First-principles data

| Formula | Symmetry | Case | Method | Calculated direct gap E_g,dir [eV] |
|---|---|---|---|---|
| KZrPBr₂ | No. 187 | - | HSEsol | 1.470 |
| lutetium niobate | No. 115 | - | PBE | 2.010 |
| BaAl2ZrO6 | P4/mmm | at 5 GPa | HSE06@PBE | 4.098 |
| GeSiO₄ | No. 173 | at 12 GPa | PBE0@PBE | 7.390 |